Computed values

r2SCAN predicts that vacancy-mediated migration of In in Al₃Ru₂ (No. 139) (substituting for Al, as a complex with a vacant Al site) has a Bader charge of In (at the transition state) of -0.06 e, a magnetic moment of In (at the transition state) of 0 μB, a relaxation volume (at the transition state) of 1.2 Å³, a shortest In-Ru distance (at the transition state) of 2.62 Å and a shortest In-Al distance (at the transition state) of 2.63 Å.